Crystal & Symmetry & Case & Method & Remark & Result \\
\hline
VPtGa & Cmcm & neutral Pt vacancy, 24-atom cell & DFT-PBEsol & - & DOS near E$_F$ (about ±0.4 eV) 0.866 states/eV per atom; total magnetic moment per cell 0.000 μ_B; largest local magnetic moment (spin contribution) 1.163 μ_B \\
Pd3Pt5Si2Ge6 & Pm & - & DFT-r2SCAN & - & DOS near E$_F$ (about ±0.4 eV) 0.268 states/eV per atom \\
A15 V$_3$Ir & - & tungsten atom occupying an iridium lattice site, 1-in-8 replacement & HISS & - & DOS near E$_F$ (about ±0.4 eV) 0.425 states/eV per atom \\
Cr$_{23}$C$_6$ & Fm$\bar{3}$m & germanium atom occupying a chromium lattice site (12-fold site), 1-in-23 replacement & HSE03 & - & DOS near E$_F$ (about ±0.4 eV) 0.521 states/eV per atom \\
IrGaAl4 & Fddd & - & DFT-r2SCAN & - & DOS near E$_F$ (about ±0.4 eV) 0.300 states/eV per atom \\
ZrNbV4 & F-43m & Ti substituting for Zr, 1 in 4 & DFT-PBEsol & - & DOS near E$_F$ (about ±0.4 eV) 1.494 states/eV per atom \\
BaSr$_4$InAl$_5$ & P$\bar{6}$m2 & tin atom occupying an aluminum lattice site (3-fold site), 1-in-20 replacement & DFT-HSE06 & - & DOS near E$_F$ (about ±0.4 eV) 0.483 states/eV per atom \\
Ag$_{15}$In$_4$Bi & P4/mmm & neutral silver vacancy defect (site 2 of 6), supercell size: 40 atoms & DFT-PBEsol & - & DOS near E$_F$ (about ±0.4 eV) 0.324 states/eV per atom \\
Zr2Co6B & Fm-3m & Ni substituting for Co, 1 in 24 & DFT-r2SCAN & - & DOS near E$_F$ (about ±0.4 eV) 0.399 states/eV per atom; DOS spin polarization near E$_F$ -54.68 %; total magnetic moment per cell 10.45 μ_B; largest local magnetic moment (spin contribution) 0.790 μ_B \\
Fe$_9$Al$_{15}$O$_{32}$ & C2/m & nitrogen atom occupying an oxygen lattice site (site 11 of 12), 1-in-32 replacement & r2SCAN+rVV10 & not the ground state & DOS near E$_F$ (about ±0.4 eV) 0.218 states/eV per atom; DOS spin polarization near E$_F$ -99.99 %; total magnetic moment per cell 38 μ_B; largest local magnetic moment (spin contribution) 3.660 μ_B \\
Sn$_7$Ge$_2$Si$_7$ & P2 & neutral tin vacancy defect (site 1 of 5), supercell size: 32 atoms & HISS & doubtful: a label or description may not fit the structure that was computed & DOS near E$_F$ (about ±0.4 eV) 0.126 states/eV per atom \\
Fe$_3$Co$_2$Pt$_2$Ni$_5$ & Pmm2 & neutral cobalt on the platinum site (next to 4 Co, 4 Fe, 2 Ni and 2 Pt), supercell size: 48 atoms & DFT-r2SCAN & - & DOS near E$_F$ (about ±0.4 eV) 0.595 states/eV per atom; DOS spin polarization near E$_F$ -52.06 %; total magnetic moment per cell 69.69 μ_B; largest local magnetic moment (spin contribution) 3.273 μ_B \\